Ni$_{2}$ZnO$_{4}$ in Fd$\bar{3}$m; WC; net magnetic moment μ 0.29 μB/atom
CdI2-type magnesium iodide, +1.6% equibiaxial strain in (0001), other strain components zero; optB88-vdW; lowest q = 0 optical phonon frequency ν$_{opt}$ (minus sign if imaginary) 65.77 cm-1
tungsten digermanide (WGe$_{2}$) in I4/mmm, at a pressure of 4.5 GPa; DFT (PBE) (remark: without LO-TO splitting); top zone-centre optical mode 270 cm-1
TiSiC$_{2}$ in P6$_{3}$mc; HSEsol; calculated E$_{gap}$ 1.82 eV